Computed values

Formula, Symmetry, Case, Theory, Remark, Result
BaMgO2, "P4/nmm, no. 129", "(100) face, d_slab = 7.8 Å", MACE-MPA-0 (machine-learned potential), -, surface energy per unit area 0.8 J m⁻²
ordered Mg0.4Cd0.4Zn0.2Te, "I-4m2, no. 119", "point defect In_Cd, 25% In doping", SOGGA11-X, -, calculated E_gap (HOMO-LUMO) 0.000 eV
Mo2NbW5, "I4/mmm, no. 139", "point defect Mo_Nb⁰, 32 atoms per supercell, pure elements as reference", SG4, doubtful: it includes the strain energy of another functional's geometry, formation energy E_f 0.3 eV
ordered Zn0.5Cd1.5TaN3, "C2/m, no. 12", -, GGA-PBEsol, -, D_calc 9.698 g/cc; average distance from each atom to its closest neighbor 2.103 Å; a-axis length 5.552 Å; cell parameter along the b axis 9.748 Å; c 5.517 Å; conventional unit-cell parameter β 103.3 deg
NiPd8Pt3Tl4, "I4/mmm, no. 139", -, GGA-PBEsol, -, net magnetic moment μ 0.0 μ_B/atom
Ni4Si, I4/m, "(110) surface, 3.8 Å film", r²SCAN, -, average distance from each atom to its closest neighbor 2.305 Å; film thickness t from the outermost nuclear positions 2.647 Å; smallest interatomic separation 2.297 Å
AuBr4Cs5, "I4/mmm, no. 139", "(100) face, d_slab = 10.2 Å", HSE12, doubtful: it includes the strain energy of another functional's geometry, surface energy per unit area 0.2 J m⁻²
CuBS2, I-42d, "Ni substituting for B, 1 in 10", AM05, doubtful: it includes the strain energy of another functional's geometry, energy of substitution 0.8 eV